Simulation summary

Task: estimate the r2SCAN+rVV10 result for a free-standing (010) slab of antipolar orthorhombic (Pbca) HfO2 with 6 cation layers (H2O adsorbed on both surfaces at 2 per 50 Å² each, indexed to lattice parameters 10.0, 5.2 and 5.0 Å) (remark: not checked against measurements).
Answer: ⟨dM–O⟩ for surface μ_2-O 1.98 Å, ⟨q_Bader⟩ of surface O_2c -1.28 e, ⟨dM–O⟩ for surface μ_3-O 2.10 Å, ⟨q_Bader⟩ of surface O_3c -1.33 e, mean metal–ligand bond length of surface OH species attached to 2 metal centres 2.17 Å and Bader group charge averaged over surface OH species with 2-fold cation coordination -0.67 e

Task: estimate the r2SCAN+rVV10 result for a freestanding (001)-oriented Hf0.5Zr0.5O2 thin film 2 cation layers thick, cut from the ferroelectric orthorhombic Pca2_1 phase ([001] polar axis, layer-by-layer Hf/Zr ordering, in-plane lattice vectors relaxed, as-cut reference areas, adsorbate-free, faces assigned by as-cut polarity) (remark: not checked against measurements; the film left that phase as it relaxed, and what it became depends on the search).
Answer: average M–O_2c bond length on the positive polar face 1.95 Å, mean Bader charge qB of μ_2-O at the surface on the positive side of the polarization -1.22 e, average M–O_4c bond length on the positive polar face 2.22 Å and mean Bader charge qB of μ_4-O at the surface on the positive side of the polarization -1.38 e

Q: What does r2SCAN+rVV10 give for a freestanding (111)-oriented ZrO2 thin film 2 cation layers thick, cut from the ferroelectric orthorhombic Pca2_1 phase (polar axis [001], (1×2) surface cell of 92 Å², 1 O²⁻ per cell transferred from the P− to the P+ surface, signs refer to the as-cut polarization) (remark: not checked against measurements; the film left that phase as it relaxed, and what it became depends on the search)?
A: The average M–O_2c bond length on the negative polar face is 2.00 Å, the ⟨q_Bader⟩ of O bound to 2 cations at the P− face is -1.27 e, the average M–O_3c bond length on the negative polar face is 2.14 Å, the ⟨q_Bader⟩ of O bound to 3 cations at the P− face is -1.34 e, the average M–O_4c bond length on the negative polar face is 2.20 Å and the ⟨q_Bader⟩ of O bound to 4 cations at the P− face is -1.35 e.